Within r2SCAN+rVV10, W(110) in contact with thortveitite-structured Sc2Si2O7(111) is found to have an interface spacing of 1.94 Å.

Fm-3m BaO(100) on Fm-3m NaCl(100) was studied in r2SCAN+rVV10 with HSE06 band edges, where its VBO (BaO − NaCl) equals 2.09 eV and its CBO (BaO − NaCl) equals -1.37 eV.

Hf5Al3N (space group P63/mcm) was studied in DFT-r2SCAN, where its atomic volume equals 18 Å³/atom.

Within r2SCAN with hybrid band edges, amorphous Hf2La2O7 on GaN (remark: a learned potential made the glass) is found to have a valence-edge offset (barrier for holes) of 0.696 eV.

Within DFT-r2SCAN, the (001) face of CoNi (space group Pmma) is found to have a surface formation energy of 2.4 J/m^2.

TiSi2(001) [Cmcm] on top of cubic NaBr(100) was studied in r2SCAN+rVV10 with HSE06 band edges (remark: this method failed a lab check: a barrier's change between two metals on one substrate), where its n-type Schottky barrier equals 2.24 eV and its p-type Schottky barrier equals 3.10 eV.

α-FeSi2 deposited on BP(001) was studied in r2SCAN with HSE06 band edges (remark: this method failed a lab check: a barrier's change between two contacts on one III–V crystal; this method failed a lab check: a barrier's change between two nitrides or other such compounds on Si or Ge), where its n-type Schottky barrier equals 1.34 eV and its p-type Schottky barrier equals 0.603 eV.

P42/mnm TiO2(110) on Cmcm BaZnOS(110) was studied in r2SCAN+rVV10 with HSE06 band edges, where its VBO (TiO2 − BaZnOS) equals -1.35 eV and its CBO (TiO2 − BaZnOS) equals -1.35 eV.

Within HSE06 with spin–orbit coupling, the junction between Al0.6875Ga0.3125As0.25Sb0.75 and Al0.5Ga0.5As0.25Sb0.75, coherently strained to (001)-oriented InP is found to have a CBO (Al0.5Ga0.5As0.25Sb0.75 − Al0.6875Ga0.3125As0.25Sb0.75) of 0.0542 eV, a VBO (Al0.6875Ga0.3125As0.25Sb0.75 − Al0.5Ga0.5As0.25Sb0.75) of -0.0896 eV, a calculated band gap Eg of Al0.6875Ga0.3125As0.25Sb0.75 of 1.22 eV and a calculated band gap Eg of Al0.5Ga0.5As0.25Sb0.75 of 1.19 eV.

Within r2SCAN+rVV10, Fm-3m Li2Te(111) on F-43m CdS(110) is found to have an ideal work of separation of 0.502 J/m^2, a d_min (film–substrate) of 2.34 Å and an interface dipole potential step ΔV of -1.25 eV.

Ni2BeZn (space group P4/mmm) was studied in DFT-r2SCAN, where its net magnetic moment μ equals 0.0 μ_B/atom.

The (111) face of Cr5B6 (space group Cmmm) (without spin polarization) was studied in DFT-PBEsol, where its electron work function equals 5.1 eV.

orthorhombic AlGaN2(100) [wurtzite (11-20)] with an AlB2-type ThNi2(10-11) overlayer, coincidence cell 4 was studied in r2SCAN+rVV10, where its d_min (film–substrate) equals 1.99 Å and its interface dipole potential step ΔV equals -1.24 eV.

Within r2SCAN+rVV10 with HSE06 band edges, a bilayer with TeO2 on top of GeS (remark: this method failed a lab check: barrier for holes) is found to have a VBO (GeS − TeO2) of 1.14 eV.

Within r2SCAN+rVV10, rhombohedral RbLaO2(10-14) with a rhombohedral LaAlO3(01-12) overlayer is found to have a d_min (film–substrate) of 2.31 Å.

Within r2SCAN+rVV10, R32 Ni3Se2(10-11) on P6/mmm MgB2(10-11) is found to have an ideal work of separation of 1.79 J/m^2, a d_min (film–substrate) of 2.02 Å and a work function difference (Ni3Se2 minus MgB2) of 1.01 eV.

Y2(O2)3 (space group R-3c) was studied in DFT-r2SCAN, where its shear elastic modulus equals 73 GPa and its Young's modulus equals 184 GPa.

the cubic ZnS(111)A/trigonal AgScSe2(10-10) heterointerface was studied in r2SCAN+rVV10 with HSE06 band edges, where its VBO (ZnS − AgScSe2) equals -1.75 eV and its CBO (ZnS − AgScSe2) equals 0.299 eV.

a bilayer with MgAl2S4 on top of HfNBr was studied in r2SCAN+rVV10 with HSE06 band edges, where its CBO (MgAl2S4 − HfNBr) equals 1.10 eV.

Within HSE06 with spin–orbit coupling, In0.5Ga0.5As0.9375Sb0.0625/Al0.125Ga0.875As0.625Sb0.375 on InP(001) is found to have a CBO (Al0.125Ga0.875As0.625Sb0.375 − In0.5Ga0.5As0.9375Sb0.0625) of 0.448 eV, a VBO (In0.5Ga0.5As0.9375Sb0.0625 − Al0.125Ga0.875As0.625Sb0.375) of -0.202 eV, a calculated band gap Eg of In0.5Ga0.5As0.9375Sb0.0625 of 0.562 eV and a calculated band gap Eg of Al0.125Ga0.875As0.625Sb0.375 of 0.809 eV.

hexagonal WC(10-10) on top of cubic ZnS(110) was studied in r2SCAN+rVV10 with HSE06 band edges (remark: this method failed a lab check: a barrier's change between two metals on one substrate), where its n-type Schottky barrier equals 1.03 eV and its p-type Schottky barrier equals 2.37 eV.

hexagonal Pt2Ge(10-10) on top of cubic BeS(100) was studied in r2SCAN+rVV10 with HSE06 band edges (remark: this method failed a lab check: a barrier's change between two metals on one substrate), where its n-type Schottky barrier equals 2.62 eV and its p-type Schottky barrier equals 1.46 eV.

PrIr3Ga2 (space group P6/mmm) was studied in DFT-r2SCAN, where its atomic volume equals 18 Å³/atom.

Within DFT-r2SCAN, Cd on amorphous Al2O3 (remark: a learned potential made the glass) is found to have a metal work function after separation from the dielectric of 3.88 eV and a rigid work of separation of 0.479 J/m^2.

the ZrSe3 monolayer/HfN(100) interface was studied in r2SCAN+rVV10 with HSE06 band edges (remark: the sheet didn't stay whole; this method failed a lab check: a barrier's change between two contacts, against spectra), where its n-type Schottky barrier equals 0.261 eV and its p-type Schottky barrier equals 0.963 eV.

Within r2SCAN+rVV10, I4/mcm TiSb2(110) on F-43m BeS(110) is found to have a d_min (film–substrate) of 2.44 Å and an interface dipole potential step ΔV of -0.128 eV.

the junction between PbHf0.25Ti0.75O3 and CaSnO3, coherently strained to (001)-oriented BaHf0.25Ti0.75O3 was studied in a dielectric-dependent hybrid with spin–orbit coupling (remark: this method failed a lab check: barrier for electrons), where its CBO (CaSnO3 − PbHf0.25Ti0.75O3) equals 0.376 eV.

Within r2SCAN+rVV10, rock-salt LiF(100) with a cubic Fe(100) overlayer (remark: this method failed a lab check: work of separation) is found to have an ideal work of separation of 0.728 J/m^2.

Cr(110) on ScPO4(100) (zircon structure) was studied in r2SCAN+rVV10 (remark: this method failed a lab check: a work of adhesion's change between two substrates), where its ideal work of separation equals 1.07 J/m^2, its min(W_sep, 2γ_metal) equals 1.07 J/m^2 and its contact angle equals 131 degrees.

Within r2SCAN+rVV10, Fm-3m Ca(111) on Fm-3m Co2FeAl(111) is found to have an ideal work of separation of 2.91 J/m^2, a d_min (film–substrate) of 2.89 Å and a work function difference (Ca minus Co2FeAl) of -1.01 eV.

InAs0.9375Sb0.0625/AlAs0.5Sb0.5 on AlAs0.5Sb0.5(001) was studied in HSE06 with spin–orbit coupling, where its CBO (AlAs0.5Sb0.5 − InAs0.9375Sb0.0625) equals 1.07 eV, its VBO (InAs0.9375Sb0.0625 − AlAs0.5Sb0.5) equals 0.268 eV, its calculated band gap Eg of InAs0.9375Sb0.0625 equals 0.224 eV and its calculated band gap Eg of AlAs0.5Sb0.5 equals 1.57 eV.

Within r2SCAN+rVV10, rhombohedral CdCl2(0001) with a hcp Er(10-11) overlayer is found to have a d_min (film–substrate) of 2.63 Å and an interface dipole potential step ΔV of -0.444 eV.